Simulation summary

Compound & Symmetry & Case & Method & Remark & Ionization energy [eV] \\
\hline
HfSeHBr & R3m & freestanding sheet, layer count 2 & HISS+SOC & doubtful & 6.8 \\
InS & - & sheet & r2SCAN & - & 6.6 \\